Computed values

Pt8Cu5Al2 in I-4 / DFT (r2SCAN) / cell volume per atom: 13.9 Å³/atom
Sr2Cr3As2O2 in I4/mmm / DFT (r2SCAN) / magnetic moment: 0.00 μB per atom
Cs2PbO2 in P-1 / r²SCAN+rVV10 / E_form: -1.43 eV/atom
LiScZrO4 in #13 / the RPA on formation and cohesion (on PBEsol's orbitals) (remark: from hcp Zr) / formation energy from exact exchange plus RPA correlation (EXX+RPA): -3.38 eV/atom
orthorhombic plumbous fluoride / hybrid DFT (HSE06) / calculated band gap: 5.55 eV [measured: PbF2 (CaF2 type, Fm-3m): band gap = 5.0 eV (approximate)]
CsCaSb in #129 / DFT-PBE / ρ: 3.69 g/cm³ / formation energy with respect to competing phases: -118 meV/atom / atomization energy per atom: 2.61 eV/atom
antimony(V) chloride in #194 / r²SCAN+D4 / magnetic moment: 0.00 μB per atom
trigonal dilithium hexafluorozirconate / DFT-PBE / magnetic moment: 0.00 μB per atom